AMSET without the carriers' screening of phonons (r²SCAN's bands fitted to HSE06's, with spin-orbit coupling) run on orthorhombic MgGeN2 (Pna21) finished: relative contribution of polar optical phonons to hole scattering in the pure crystal at 900 K = 88 %, thermoelectric power factor (PF) anisotropy ratio, best/worst axis, with hole doping optimized for the best axis (AMSET, T = 900 K) = 1.6, peak thermoelectric power factor (PF) for holes along the most favorable axis calculated with AMSET at 900 K = 5.3 μW/(cm K²), electrical conductivity σ computed with AMSET for 10¹⁹ cm⁻³ hole doping at 900 K = 3 S/cm, μ_h (p = 10¹⁹ cm⁻³, 900 K, AMSET) = 2 cm2/V·s
AMSET without the carriers' screening of phonons (r²SCAN's bands fitted to HSE06's, with spin-orbit coupling) run on Bi₃InS₆ (R3m, rhombohedral) finished: relative contribution of polar optical phonons to hole scattering in the pure crystal at 900 K = 92 %, thermoelectric power factor (PF) anisotropy ratio, best/worst axis, with hole doping optimized for the best axis (AMSET, T = 900 K) = 3.0, peak thermoelectric power factor (PF) for holes along the most favorable axis calculated with AMSET at 900 K = 5.8 μW/(cm K²), electrical conductivity σ computed with AMSET for 10¹⁹ cm⁻³ hole doping at 900 K = 4 S/cm, μ_h (p = 10¹⁹ cm⁻³, 900 K, AMSET) = 3 cm2/V·s